At the GGA-PBEsol level, the band of the bend of OH bonded to Hf and Si (one mode per cell) at the reacting site before the step O-HfBr3* + H2S → O-HfBr2(SH)* + HBr (earlier: HfBr4 binds at O-H and loses Br as HBr) on low-cristobalite SiO2(101) (single-silanol coverage: 4.9 nm⁻²) (1.6 nm² cell) (remark: not checked against measurements; rough, from few k-points) shows an in-plane IR intensity per cell (x + y) of 97 km/mol.